Calculated properties

With r2SCAN+rVV10, we obtain for Cd3In4Se9 (C2) a modulus of rigidity (G) of 16 GPa and a Young's modulus E of 41 GPa.
With r2SCAN+rVV10, we obtain for LaCr3As3 (P21/m) a theoretical E<sub>gap</sub> of 0.0 eV.
Calculations on tetragonal ordered MnGa<sub>0.5</sub>Al<sub>0.5</sub> (P4/mmm) with DFT (r2SCAN) yield a heat of formation of -0.3 eV/atom.
With DFT (r2SCAN), we obtain for orthorhombic B2 Ga1 Pt2 (Pmmn) a net magnetic moment μ of 0.0 μB per atom.